Q: What does r2SCAN give for cubic spinel zinc gallium oxide (under uniaxial strain of -1.5% in the [110] direction)?
A: The softest optical mode frequency at q = 0 (negative if unstable) is 129.3 cm^-1.

Q: What does PET-MAD-S 1.6 (machine-learned potential) give for CuNb2Sb3 (P-4m2)?
A: The softest optical mode frequency at q = 0 (negative if unstable) is 88.11 cm^-1.

Q: What does r2SCAN give for NiAg5 (Cmmm) (ε_biax = +1.5% in the (001) plane, all other strains zero)?
A: The softest optical mode frequency at q = 0 (negative if unstable) is 83.15 cm^-1.

Q: What does PBEsol give for Li4SrBi2 (R-3m)?
A: The softest optical mode frequency at q = 0 (negative if unstable) is 46.41 cm^-1.

Q: What does r2SCAN+D3(BJ) give for 3R-molybdenum(IV) sulfide?
A: The softest optical mode frequency at q = 0 (negative if unstable) is 289.3 cm^-1.

Task: estimate the r2SCAN result for BaCaF2Br2 (P4mm).
Answer: softest optical mode frequency at q = 0 (negative if unstable) 76.69 cm^-1

Q: What does HSE06 give for Pt2CuAl (P4/mmm)?
A: The softest optical mode frequency at q = 0 (negative if unstable) is 103.3 cm^-1.

Task: estimate the PBEsol result for Au2Cu2InSn (I4mm).
Answer: softest optical mode frequency at q = 0 (negative if unstable) 48.37 cm^-1

Task: estimate the r2SCAN result for Cu3Au-type CrPt3 (ε_biax = +2.25% in the (110) plane).
Answer: softest optical mode frequency at q = 0 (negative if unstable) 105.8 cm^-1

Task: estimate the SOGGA result for Na2ScO6Cl (R-3).
Answer: softest optical mode frequency at q = 0 (negative if unstable) 86.45 cm^-1

Task: estimate the PBEsol result for Ga5NP4 (Imm2).
Answer: softest optical mode frequency at q = 0 (negative if unstable) 80.12 cm^-1, isotropic average of the lattice thermal conductivity tensor at 300 K 30.75 W/m-K and orientation-averaged phonon thermal conductivity at 300 K for isotopically pure material 32.08 W/m-K

Task: estimate the MACE-MPA-0 (machine-learned potential) result for YNiZn4 (P-6m2).
Answer: softest optical mode frequency at q = 0 (negative if unstable) 60.97 cm^-1

Q: What does PBEsol give for Pb3Zr2TiO9 (P3m1)?
A: The softest optical mode frequency at q = 0 (negative if unstable) is 28.35 cm^-1.

Task: estimate the PBEsol result for LaOsSi3 (I4mm) (ε_biax = -2% in the (001) plane).
Answer: softest optical mode frequency at q = 0 (negative if unstable) 126.3 cm^-1

Q: What does HSE06 give for Cu2SnS3 (Imm2) (at 6 GPa)?
A: The softest optical mode frequency at q = 0 (negative if unstable) is 57.54 cm^-1.

Q: What does PBEsol give for Ga2AlBP4 (I-42m)?
A: The softest optical mode frequency at q = 0 (negative if unstable) is 134.7 cm^-1, the isotropic average of the lattice thermal conductivity tensor at 300 K is 47.11 W/m-K, the κL perpendicular to c at 300 K is 50.00 W/m-K, the phonon thermal conductivity along the c-axis at 300 K is 41.33 W/m-K and the orientation-averaged phonon thermal conductivity at 300 K for isotopically pure material is 49.32 W/m-K.